{"formula": "adsorbed HCOO on Pt(111)", "xc": "rev-vdW-DF2", "nearest-neighbour O_ads–Pt_surf distance [Å]": 2.11, "internal O-C bond length of the adsorbate [Å]": 1.26, "internal C-H bond length of the adsorbate [Å]": 1.11}